crystal  space group  functional  enthalpy of formation [eV per atom]
calcite-type ScBO3  -  r²SCAN  -3.3
inverse perovskite Ba3GeO  Pnma, no. 62  r2SCAN+rVV10  -1.6